Q: What does PBEsol give for tetragonal MgHgSn2As4 in I-4, tetragonal?
A: The shear sound speed (polycrystalline) is 1.966 km s⁻¹ and the θ_D from elastic constants is 216.2 K.

Q: What does N12-SX give for orthorhombic GaAl3P3As in Amm2, orthorhombic?
A: The calculated lowest direct band-gap energy E_dir is 2.212 eV.

Q: What does r²SCAN give for cubic KBaSb in F-43m, cubic?
A: The mean electronic dielectric constant ε_∞ is 5.526, the orientationally averaged refractive index in the long-wavelength limit is 2.351 and the linear birefringence (e-ray index minus o-ray index) is 0.000.

Q: What does SOGGA give for orthorhombic MoNiGe in Imma, orthorhombic?
A: The volume per atom is 13 A^3/atom.